First-principles data

Task: estimate the PBEsol result for NaVO$_2$ in C2/m (biaxial ε$_∥$ = -1%, (001) plane).
Answer: mean atomic volume 9.9 A^3/atom

Q: What does PBE give for ordered K$_{0.75}$Na$_{0.25}$Pb$_2$ in P3m1 (in the K$_3$NaAu$_8$ lattice)?
A: The DOS near E$_F$ (about ±0.4 eV) is 0.288 states/eV per atom.

Q: What does PBE give for tetragonal BaO$_2$ in I4/mmm (biaxial ε$_∥$ = -0.8%, (100) plane)?
A: The strain energy is 0.888 meV/atom and the average in-plane stress (σ$_{xx}$ + σ$_{yy}$)/2 (tensile > 0) is -1.017 GPa.

Task: estimate the HSE06+D3(BJ)-ATM result for NbVO5 in Cm.
Answer: theoretical E$_g$ (direct) 3.557 eV